compound & symmetry & system & theory & remark & Zr-91 spin-dipolar hyperfine constant A$_{dip}$ (A∥ = A$_{iso}$ + 2A_dip) [MHz] \\
\hline
monoclinic zirconium(IV) oxide & #14 & Ge at the Zr position next to a F interstitial defect, charge 0, spin 1/2, about C1 symmetry, nucleus: Zr with 7 O at 2.08 to 2.36 Å and 1 F at 2.15 Å, 2.21 Å from the atom with the most spin & PBEsol on HSE06 geometries & a lower, rearranged state exists; the isotropic part lacks core polarization & 0.53 \\